Simulation summary

Q: What does PBEsol give for La4PSe2S (I4/mmm, No. 139)?
A: The volume is 26.4 A^3/atom.